We ran DFT (r2SCAN) on Ti4AuAlN2 [P-6m2, no. 187] and found that its main component V_zz of the EFG tensor at Al is -4.20 ×10²¹ V/m², its Al quadrupolar asymmetry parameter η_Q is 0.00, its abs(C_Q) for Al is 14.9 MHz, its highest-frequency Al NQR line is 4.47 MHz and its main component V_zz of the EFG tensor at N is -0.01 ×10²¹ V/m².
When La2ZrN2S2 [I4/mmm] is calculated with DFT (r2SCAN), the bandgap pressure coefficient α_P is -14.3 meV/GPa, the calculated change in band gap per unit volumetric strain is 1.64 eV, the calculated rate of change of the minimum vertical gap with the natural logarithm of volume is 1.64 eV and the bulk modulus B is 115 GPa.
We ran DFT (r2SCAN) on Ca3IrSn3 [C2/m] and found that its Ca 3d partial density of states at the Fermi level per eV per Ca atom is 0.31, its Ir 5d partial density of states at the Fermi level per eV per Ir atom is 0.67, its Sn 5s partial density of states at the Fermi level per eV per Sn atom is 0.027 and its Sn 5p partial density of states at the Fermi level per eV per Sn atom is 0.42.
We ran r2SCAN+U on CrTiSbO6 [P42nm, no. 102] and found that its m* of holes parallel to the (001) plane is 10 m_e and its hole effective mass along [001] is 14 m_e.